r2SCAN+rVV10 predicts that the Sn(100) (I4₁/amd)/GeO₂(110) (P4₂/mnm) interface has a shortest interatomic distance across the interface of 2.15 Å and an interface dipole Δ of -2.01 eV.

r2SCAN+rVV10 predicts that the Cu₂GeTe₃(010) (Imm2)/La₂Pd₂O₅(100) (P4₂/m) interface has a shortest interatomic distance across the interface of 1.93 Å and an interface dipole Δ of 0.951 eV.

r2SCAN+rVV10 predicts that the Ta₄AlC₃(0001) (P6₃/mmc)/ZnTe(110) (F4̄3m) interface has a shortest interatomic distance across the interface of 2.65 Å and an interface dipole Δ of 0.919 eV.

r2SCAN+rVV10 gives Fm-3m Pt(111) on P42/nmc HfO2(001), fit 3 a shortest interatomic distance across the interface of 2.04 Å and an interface dipole Δ of 0.537 eV.

r2SCAN+rVV10 gives Pnma TiB(001) on P-4m2 CdZnTe2(112) [zincblende (110)] a shortest interatomic distance across the interface of 2.21 Å and an interface dipole Δ of -0.465 eV.

r2SCAN+rVV10 predicts that the Cr(100) (Im3̄m)/InSe(0001) (R3m) interface has a shortest interatomic distance across the interface of 2.49 Å and an interface dipole Δ of -1.49 eV.

r2SCAN+rVV10 gives the Zr₂N₂S(0001) (P6₃/mmc)/SiO₂(101) (P4₁2₁2) interface a shortest interatomic distance across the interface of 1.71 Å and an interface dipole Δ of -2.78 eV.

r2SCAN+rVV10 predicts that P21/c MoO2(10-1) on Pmc21 AlGaN2(100) [wurtzite (11-20)] has a shortest interatomic distance across the interface of 1.76 Å and an interface dipole Δ of 1.62 eV.